Simulation summary

1. ordered PtZn2Ga0.5Al0.5 [P-6m2]: DFT (r2SCAN) colour CIELAB (L*) 75, colour CIELAB (a*) 3, colour CIELAB (b*) -2, colour CIELAB (C*) 4
2. VW2 [I4/mmm]: DFT (r2SCAN) colour CIELAB (L*) 79, colour CIELAB (a*) 2, colour CIELAB (b*) 1, colour CIELAB (C*) 2
3. Ca3YPd4 [P4/mmm]: DFT (r2SCAN) colour CIELAB (L*) 83, colour CIELAB (a*) 1, colour CIELAB (b*) 17, colour CIELAB (C*) 17
4. uranium nitride [R-3m]: DFT (r2SCAN) colour CIELAB (L*) 76, colour CIELAB (a*) -7, colour CIELAB (b*) 9, colour CIELAB (C*) 12